Calculated properties

rMS-RPBEl run on ScInAu2O6 [P2/m] (remark: doubtful) finished: hole conductivity effective mass (directional harmonic mean) = 1.585 m_e
DFT (PBEsol) run on Pt₂CuGa [I4/mmm, tetragonal] finished: frequency of the lowest Γ-point optical mode (negative values denote imaginary frequencies) = 87.13 cm-1
TPSSh run on ordered Zn₀.₅Hg₀.₅Se [Cm, monoclinic] finished: calculated smallest valence-to-conduction band gap at the same k-point = 0.707 eV
HISS run on TiNb₂CoIr₂Al₆ [Cmmm, orthorhombic] finished: volume per atom = 14.4 Å³ per atom
optB88-vdW run on TiWCAs [P6̄m2, hexagonal] finished: DOS near EF (about ±0.2 eV) = 0.428 states/eV per atom
r2SCAN-L run on RaN2 [C2/c] finished: DOS near EF (about ±0.2 eV) = 0.582 states/eV per atom
MACE-MPA-0 (machine-learned potential) run on KIrSe₂ [P3̄m1, trigonal] finished: volume per atom = 23.9 Å³ per atom
PET-OMat-S (machine-learned potential) run on ordered Ga₀.₇₅Al₀.₂₅N [Amm2, orthorhombic], +3% uniaxial strain along [001] finished: strain energy per atom = 5.892 meV atom⁻¹, tension-positive uniaxial stress = 5.694 GPa
hybrid DFT (HSE06) run on Pt4Au [C2/m] finished: formation enthalpy = 0.02 eV/atom
r2SCAN+D3(BJ)-ATM run on CsIBr₆ [R3̄m, rhombohedral] finished: static dielectric constant = 11.1
r2SCAN+rVV10 run on MgTi₂O₄ [Fd3̄m, cubic], +3% biaxial strain in the (110) plane, other dimensions held finished: DOS near EF (about ±0.4 eV) = 0.652 states/eV per atom
hybrid DFT (HSE06) run on Cu2GeSSe2 [Cmc21] (remark: doubtful) finished: hole conductivity effective mass (directional harmonic mean) = 0.567 m_e